formula; space group; system; theory; remark; equilibrium activation energy for diffusion by the vacancy mechanism, relative to its most stable site [eV]
Au; Fm-3m; Rh impurity; DFT-r2SCAN; this method missed its lab check on differences between solutes; 1.77
Nb; Im-3m; Hf impurity; PBEsol on r2SCAN geometries; the same calculation in r2SCAN missed its lab check on differences between solutes; 3.15
Ta; Im-3m; Sb impurity; RPBE on r2SCAN geometries; the same calculation in r2SCAN missed its lab check on differences between solutes; 3.43